HfTi2N2 (Immm), (011) surface, ending in Ti over N by r2SCAN => γ_surf 2.32 J m⁻²